formula	space group	system	method	remark	result
rutile titanium(IV) oxide	-	Ta_Ti, charge 0, spin 1/2, about C2v symmetry, nucleus: Ti with 6 O at 1.92 to 2.00 Å, 3.56 Å from the atom with the most spin, mean of 2 alike	HSE06 hybrid DFT	hardly checked against measurements for such a metal; the defect's images may have set the spin's place; much of the isotropic part may be the PAW potential's error; the orbital term is left out, and may be large	isotropic hyperfine parameter a for ⁴⁷Ti -2.52 MHz
HfSiO4	I41/amd	Ti on Hf's site next to a vacancy of Si, charge -3, spin 1/2, about Cs symmetry, nucleus: Ti with 6 O at 1.75 to 2.39 Å, part of the defect, 3.73 Å from the atom with the most spin	r²SCAN on HSE06 geometries	transition-metal guests' couplings missed their lab check; in a test radical the isotropic part was over 25% off the all-electron value	isotropic hyperfine parameter a for ⁴⁷Ti -0.05 MHz; ⁴⁷Ti anisotropic hyperfine coupling b (A∥ = a + 2b) -0.12 MHz
HfZrO4	Pc	Ti on Hf's site next to Y on Hf's site, polar orthorhombic phase, Hf and Zr in alternate (001) planes, charge 0, spin 1/2, about C1 symmetry, nucleus: Ti with 7 O at 1.87 to 2.35 Å, part of the defect, 2.14 Å from the atom with the most spin	HSE06 hybrid DFT	transition-metal guests' couplings missed their lab check; a lower, rearranged state exists; much of the isotropic part may be the PAW potential's error; the orbital term is left out, and may be large	isotropic hyperfine parameter a for ⁴⁷Ti 3.41 MHz
tetragonal strontium titanium trioxide	-	Mn_Ti, charge -1, spin 2, about C1 symmetry, nucleus: Ti with 6 O at 1.83 to 2.04 Å, 3.91 Å from the atom with the most spin	r²SCAN on HSE06 geometries	hardly checked against measurements for such a metal; some of the distortion may be the host's own; in a test radical the isotropic part was over 25% off the all-electron value	isotropic hyperfine parameter a for ⁴⁷Ti -1.04 MHz; ⁴⁷Ti anisotropic hyperfine coupling b (A∥ = a + 2b) -0.26 MHz